DFT results

Formula  Space group  Case  Theory  ¹⁴N Fermi contact hyperfine constant [MHz]  ¹⁴N anisotropic hyperfine constant b (A∥ = a + 2b) [MHz]  C_Q(¹⁴N) [MHz]  net spin within the atom's Voronoi cell [electrons]
wurtzite aluminium nitride  No. 186  Li-on-Al substitution (LiAl), charge +1, spin 3/2, about C3v symmetry, nucleus: N with 3 Al at 1.87 Å and 1 Li at 2.01 Å, 3.28 Å from the atom with the most spin  DD-PBE0 on HSE06 geometries  4.96  3.26  1.26  0.239